According to r²SCAN+rVV10, K2Zn3Te4 in Ibam has a density ρ of 4.69 g cm⁻³ and a crystal binding energy relative to isolated atoms of 2.67 eV per atom.
At the r²SCAN+rVV10 level, the Y4CoAl3W4O24(3-10) surface in #1 (ISPIN = 1) shows a surface energy σ of 1.33 J/m2.
At the r²SCAN+rVV10 level, BiSbTe in #156 shows a G-modulus of 20 GPa and a modulus of elasticity in tension of 52 GPa.
According to r2SCAN meta-GGA, the SrFe2O4(20-1) surface in #4 has a surface energy σ of 1.18 J/m2.
At the r²SCAN's bands fitted to HSE06's (with spin-orbit coupling) level, GeSbTe in #156 (temperature: 900, bands: hse06, carriers: electrons, doping: 19) shows a HSE06+SOC band gap of the bands used of 0.08 eV.
At the r2SCAN meta-GGA level, alpha-Al2O3 in R-3c (temperature: 600) shows a phonon thermal conductivity along the c axis at 600 K from r2SCAN Boltzmann transport calculations of 16.61 W m-1 K-1.
At the r2SCAN meta-GGA level, the Sc12C5S7(2-1-11) surface in #162 shows a surface energy σ of 1.41 J/m2.
At the r²SCAN+rVV10 level, CoTe5 in P-3m1 shows a mean atomic volume of 27.1 Å³/atom.
As measured, Li3N (hexagonal, P6/mmm) has a formation enthalpy of -164.8 kJ/mol (298 K). According to r2SCAN meta-GGA, lithium nitride in #225 has a formation enthalpy of -0.29 eV per atom.
According to r²SCAN+U, BeCrB3O7 in #160 has a G-modulus of 129 GPa and a modulus of elasticity in tension of 325 GPa.
At the r²SCAN+DMFT at 600 K with no U on the anions, paramagnetic, from the conductivity under 0.5 eV level, CrTiO3 in #5 (double counting: following, bands: r2scan, kelvin: 600, wavelength: 633) (remark: as a metal, which may be false) shows a DMFT plasma frequency from the optical conductivity below 0.5 eV of 2.06 eV.
According to r2SCAN meta-GGA, CaLa(O2)2F in Pnma has an incompressibility of 91 GPa.
According to HSE06+D3, Cu2ZnSiTe4 in #121 has a mean atomic volume of 25.5 Å³/atom.
According to r2SCAN meta-GGA, CuBe4 in I4/m (spin-orbit: if heavy) has a 300 K resistivity of 8-nm-wide square nanowires from r2SCAN, corrected for spin-orbit interaction where applicable of 14.4 μΩ·cm.
According to r2SCAN meta-GGA, Sc4N3 in #65 has a mean atomic volume of 13.2 Å³/atom.
At the r2SCAN meta-GGA level, TlSbTe2 in R-3m shows an incompressibility of 33 GPa.